Calculations on an O atom (neighbours In at 2.09 Å (which has 3 O), In at 2.09 Å (6 O), In at 2.12 Å (6 O); 2.88 Å from the defect) at an O vacancy holding one H (charge 0; as H on metal; the missing O was bonded to 1 In, 1 Ga and 2 Zn; nearest metals Ga at 1.9 Å, Zn at 2.4 Å, Zn at 2.5 Å, In at 2.9 Å and Ga at 3.4 Å) in InGaZnO<sub>4</sub> quenched into the amorphous state at 270 K ps⁻¹ with HSE06 on r2SCAN geometries (remark: a learned potential made the glass; this form is never the stable one in HSE06) yield a s-orbital spin population in the atom's PAW sphere of 0.006 electrons and an on-site p spin magnetisation within the PAW radius of 0.054 electrons.